rigid-ion Morse (force field) predicts that ZrSi₃O₈ in #42 has a volume of 21.2 Å³ per atom.

DFT-PBEsol predicts that GeCO4 in C2 (at 7.5 GPa) has a lattice constant a of 8.517 Å, a lattice constant b of 5.344 Å, a lattice constant c of 6.050 Å, a density of 3.585 g/cm³, a mean distance to the nearest neighbour of 1.469 Å and a mean distance from the Ge site to its 4 nearest neighbours of 1.809 Å.

DFT-PBEsol predicts that Zn₂MgO₃ in #44 has a lattice constant a of 3.239 Å, a lattice constant b of 9.676 Å, a lattice constant c of 4.536 Å, a density of 4.745 g/cm³, a mean distance to the nearest neighbour of 1.969 Å and a shortest distance from O to its first shell of neighbours of 1.962 Å.

DFT-r2SCAN predicts that BiNaTe₂ in #141 has an energy relative to the P4/mmm structure of -80.69 meV/atom.

DFT-PBE gives Al₂Ga₂N₃As in #156 (uniaxial [112̄0] strain of -1%) a mean transverse strain of 0.249 %.

DFT-PBEsol predicts that In3PAsSb in Cm has a volume of 29.8 Å³ per atom.

B3LYP predicts that Sb6TeSe5 in P3m1 (remark: doubtful: the step to a band edge, which was taken from another method's bands, may not hold here) has a calculated smallest direct gap of 0.814 eV.

DFT-r2SCAN predicts that Mn2PI in P3m1 (remark: doubtful: it includes the strain energy of another functional's geometry) has an energy of formation of -0.40 eV per atom.

DFT-PBE gives normal spinel manganese gallium oxide a calculated band gap of 0.89 eV.

DFT-PBEsol predicts that Ti₃ZrSi₃Ge in #6 has a density of states within about 0.2 eV of the Fermi level of 0.291 states/eV per atom.

MACE-MPA-0 (machine-learned potential) predicts that Al₂In₂As₂SbP in #1 (P1 site ordering, fraction of unlike pairs = 56%) has an energy of formation of -0.29 eV per atom.

PET-MAD-S 1.6 (machine-learned potential) predicts that ordered Si₀.₅Ge₂.₅P₄ in #6 (remark: without LO-TO splitting) has a top optical phonon of 506 cm⁻¹.